{"compound": "cubic SrTe(100)/orthorhombic Ca2SnO4(010) interface", "method": "r²SCAN+rVV10", "work of separation (WoS) [J/m^2]": 0.929, "minimum atom–atom distance between film and substrate [Å]": 2.38, "interfacial dipole [eV]": -0.791}
{"compound": "Bi(0001) on Sn-terminated 211 MAX-structured Ti2SnC(0001)", "method": "r²SCAN+rVV10", "interfacial cleavage energy [J/m^2]": 0.670, "contact angle θ [°]": 0, "equilibrium interfacial distance d_0 [Å]": 2.91}
{"compound": "rhombohedral CdCN2(01-12)/cubic ZnS(100) interface", "method": "r²SCAN+rVV10", "work of separation (WoS) [J/m^2]": 0.698, "minimum atom–atom distance between film and substrate [Å]": 2.07, "interfacial dipole [eV]": -0.981}
{"compound": "fcc Al(111)/orthorhombic YAlO3(100) interface", "method": "r²SCAN+rVV10", "remark": "this method failed a lab check: work of separation", "work of separation (WoS) [J/m^2]": 1.12}
{"compound": "cubic K2O(110)/cubic Dy2O3(110) interface", "method": "r²SCAN+rVV10", "work of separation (WoS) [J/m^2]": 1.21, "minimum atom–atom distance between film and substrate [Å]": 2.13, "interfacial dipole [eV]": -1.36}
{"compound": "hexagonal C(0001)/orthorhombic P(010) interface", "method": "r²SCAN+rVV10", "remark": "this method failed a lab check: work of separation", "work of separation (WoS) [J/m^2]": 0.345}
{"compound": "C15 YRh2(111)/rocksaline MgMoN2(0001) interface", "method": "r²SCAN+rVV10", "remark": "this method failed a lab check: work of separation", "work of separation (WoS) [J/m^2]": 3.34}
{"compound": "B2 ErMg(111)/fluorite-type PtIn2(111) interface", "method": "r²SCAN+rVV10", "work of separation (WoS) [J/m^2]": 2.61, "minimum atom–atom distance between film and substrate [Å]": 2.72, "ΔΦ (ErMg relative to PtIn2) [eV]": -1.46}
{"compound": "cubic LiBr(110)/monoclinic HfO2(10-1) interface, coincidence cell 2", "method": "r²SCAN+rVV10", "work of separation (WoS) [J/m^2]": 0.881, "minimum atom–atom distance between film and substrate [Å]": 1.82, "interfacial dipole [eV]": 0.799}
{"compound": "tetragonal TaMoN(001)/cubic CdSe(100) interface", "method": "r²SCAN+rVV10", "remark": "this method failed a lab check: work of separation", "work of separation (WoS) [J/m^2]": 0.954}
{"compound": "α-Pt2Si(100)/trigonal BaMg2P2(0001) interface", "method": "r²SCAN+rVV10", "remark": "this method failed a lab check: work of separation", "work of separation (WoS) [J/m^2]": 1.63}
{"compound": "fcc Rh(111)/orthorhombic InBr(010) interface, coincidence cell 2", "method": "r²SCAN+rVV10", "remark": "this method failed a lab check: work of separation", "work of separation (WoS) [J/m^2]": 1.41}
{"compound": "fcc Ag(100)/tetragonal Mn2Au(001) interface", "method": "r²SCAN+rVV10", "work of separation (WoS) [J/m^2]": 2.37, "minimum atom–atom distance between film and substrate [Å]": 2.60, "ΔΦ (Ag relative to Mn2Au) [eV]": 0.316}
{"compound": "P42/mnm MoO2(100) on R-3m GeSb2Te4(0001), fit 2", "method": "r²SCAN+rVV10", "remark": "this method failed a lab check: work of separation", "work of separation (WoS) [J/m^2]": 0.195}
{"compound": "R-3m NaErS2(0001) on Pnma SrZnO2(001)", "method": "r²SCAN+rVV10", "work of separation (WoS) [J/m^2]": 0.599, "minimum atom–atom distance between film and substrate [Å]": 2.15, "interfacial dipole [eV]": -0.807}
{"compound": "orthorhombic FeB(001)/rutile IrO2(101) interface", "method": "r²SCAN+rVV10", "work of separation (WoS) [J/m^2]": 3.35, "minimum atom–atom distance between film and substrate [Å]": 1.36, "ΔΦ (FeB relative to IrO2) [eV]": -0.669}
{"compound": "P-3m1 CaMg2Sb2(0001) on P-3m1 Mg3Sb2(10-11), fit 2", "method": "r²SCAN+rVV10", "work of separation (WoS) [J/m^2]": 1.01, "minimum atom–atom distance between film and substrate [Å]": 2.87, "interfacial dipole [eV]": -0.166}
{"compound": "trigonal Li2CeP2(0001)/cubic Ge(111) interface", "method": "r²SCAN+rVV10", "work of separation (WoS) [J/m^2]": 1.34, "minimum atom–atom distance between film and substrate [Å]": 2.40, "interfacial dipole [eV]": -1.46}
{"compound": "tetragonal BaZrN2(001)/cubic GaP(110) interface", "method": "r²SCAN+rVV10", "work of separation (WoS) [J/m^2]": 0.427, "minimum atom–atom distance between film and substrate [Å]": 3.25, "interfacial dipole [eV]": -1.82}
{"compound": "hexagonal TaB2(0001)/hexagonal SrPd5(0001) interface", "method": "r²SCAN+rVV10", "work of separation (WoS) [J/m^2]": 5.23, "minimum atom–atom distance between film and substrate [Å]": 2.69, "ΔΦ (TaB2 relative to SrPd5) [eV]": -0.193}
{"compound": "R-3 ZnPtF6(01-12) on P63mc ZnO(10-10)", "method": "r²SCAN+rVV10", "work of separation (WoS) [J/m^2]": 0.787, "minimum atom–atom distance between film and substrate [Å]": 1.97, "interfacial dipole [eV]": 1.95}
{"compound": "Pnma Sr2Ge(001) on I-42m Cu2HgGeS4(110)", "method": "r²SCAN+rVV10", "work of separation (WoS) [J/m^2]": 1.72, "minimum atom–atom distance between film and substrate [Å]": 2.40, "interfacial dipole [eV]": -3.06}
{"compound": "cubic SrS(100)/X1-La2SiO5(010) interface", "method": "r²SCAN+rVV10", "work of separation (WoS) [J/m^2]": 0.843, "minimum atom–atom distance between film and substrate [Å]": 2.51, "interfacial dipole [eV]": 0.205}
{"compound": "Fm-3m Pt(110) on P63/mcm Sc5Si3(0001), fit 2", "method": "r²SCAN+rVV10", "work of separation (WoS) [J/m^2]": 5.84, "minimum atom–atom distance between film and substrate [Å]": 2.34, "ΔΦ (Pt relative to Sc5Si3) [eV]": 2.99}